First-principles data

At the DFT (r2SCAN) level, the (11-20) surface of rhombohedral ScAgTe2 (space group R3m) (slab thickness = 4.2 Å) shows an ionization energy of 5.71 eV.
According to DFT (r2SCAN), the (110) surface of tetragonal HfWO4 (space group I41md) (slab thickness = 7.2 Å) has a γ_surf of 1.33 J m-2.
At the DFT (PBEsol) level, the (010) surface of Ag4Al3 (space group Cm) (5.9 Å film) shows a γ_surf of 1.12 J m-2.
According to DFT (PBEsol), the (11-20) surface of trigonal HfZrSbAs (space group P-3m1) (slab thickness = 9.7 Å) has a γ_surf of 1.63 J m-2.
According to DFT (r2SCAN), a neutral Sn-on-In antisite (Sn_In) in hexagonal Au2InSn3 (space group P-6m2) (36-atom supercell) has an average displacement of first-nearest-neighbor atoms away from the defect site of 0.014 Å and a greatest distance moved by any host atom of 0.082 Å.
According to DFT (r2SCAN), orthorhombic Ta4CdC2As (space group Amm2) has a lattice constant a of 13.09 Å, a lattice constant b of 3.250 Å, a unit-cell edge length c of 5.627 Å, a mass per unit volume of 12.97 g/cm3, a mean distance to the closest neighbouring atom of 2.353 Å and an As–neighbour distance averaged over the 6 closest atoms of 2.628 Å.
According to hybrid DFT (HSE06), tetragonal Mg9GaSn2 (space group P4/mmm) has a density of states within about 0.4 eV of the Fermi energy of 0.331 states/eV per atom.
At the hybrid DFT (HSE06) level, a (110) slab of Ga2NP (film thickness ~9 Å, plane indexed on the ordered lattice, Sb replacing the outermost P atoms) shows a CBM depth below vacuum of 3.47 eV.
At the HISS level, the (110) surface of orthorhombic BaAg2SiSe2Te2 (space group Fmm2) (slab thickness = 3.6 Å) shows a computed band gap E_g of 2.73 eV.
According to DFT (PBEsol), the (010) surface of monoclinic Co2P2O7 (space group P21/c) (slab thickness = 9.7 Å) (remark: not the ground state) has a CBM depth below vacuum of 5.39 eV.
According to OFR2, B20 NiSi (space group P213) has a density of states within about 0.4 eV of the Fermi energy of 0.353 states/eV per atom.
At the DFT (LDA) level, the (100) surface of tetragonal MgZn2Te3 (space group I-4m2) (slab thickness = 4.4 Å) shows an ionization energy of 5.74 eV.
According to r2SCAN+D3(BJ), a neutral Nb vacancy in Sr2NbO4 (space group I4/mmm) (35-atom cell, from the pure elements) has a formation energy E_f of 0.74 eV.
According to rVV10, a two-dimensional structure of monoclinic TeO3 (space group C2/m) (thickness of 2 layers) has an ionization energy of 9.22 eV.
At the hybrid DFT (HSE06) level, a neutral Si vacancy in USiS (space group P4/nmm) (24-atom cell) shows a density of states within about 0.4 eV of the Fermi energy of 0.341 states/eV per atom, a spin polarization around the Fermi energy of 20.78 %, a M_tot per cell of 16.95 μ_B and a maximum site-projected spin moment of 1.867 μ_B.
At the DFT (LDA) level, Pb substituting for Pt (11-fold site) in Pt2Si (space group P31m) (1 in 18) shows a density of states within about 0.4 eV of the Fermi energy of 0.208 states/eV per atom.
According to DFT (PBEsol), Ag-site Cd (Cd_Ag) in trigonal Sr6AgCu (space group P-31c) (on 1 of 4 sublattice sites) has a density of states within about 0.4 eV of the Fermi energy of 0.977 states/eV per atom.
According to DFT (LDA), Al-site Ge (Ge_Al) (site 2 of 4) in trigonal In3GaAl4P8 (space group P3m1) (on 1 of 12 sublattice sites) (remark: doubtful) has a computed largest gap near E_F of 0.304 eV.
According to PET-MAD-S 1.6 (machine-learned potential), monoclinic Sn5Si3C4Ge4 (space group Cm) has a polycrystalline longitudinal elastic wave velocity v_l of 5.436 km/s, a speed of sound (shear waves, polycrystal) of 3.094 km/s and a Debye temperature (elastic) of 383.8 K.
At the MACE-MPA-0 (machine-learned potential) level, CaSn3GeO9 (space group C2) shows an isotropic shear modulus μ (Hill approximation) of 24.80 GPa, an aggregate Young's modulus Y (VRH) of 68.03 GPa, a maximum phonon frequency at Γ (simulation cell) of 730.2 cm^-1, a mixing energy relative to CaGe4O9 and CaSn4O9 in the C2 structure of 55.23 meV/atom, a polycrystalline Poisson's ratio ν (Hill average) of 0.372 and a polycrystalline longitudinal elastic wave velocity v_l of 4.967 km/s.
According to PBEsol+DMFT, substitutional Hf (Hf_Ni) in Ni (on 1 of 27 sublattice sites) has a highest long-lived on-site d-electron moment in the paramagnetic (PM) phase of 0.310 μ_B and a maximum equal-time d-shell moment of 1.042 μ_B.
According to rVV10, a two-dimensional structure of monoclinic HfZrS3Se (space group C2/m) (thickness of 2 layers) has a conduction-band effective mass of 0.40 m_e.
According to HSE12, a (100) slab of Rb2NiSb2 (thickness: approx. 7 Å, indexing: ordered cell) has a computed smallest direct gap of 1.897 eV.
At the r2SCAN+rVV10 level, orthorhombic HfTi3Si4 (space group Pmc21) shows a formation energy from the elements of -0.82 eV/atom.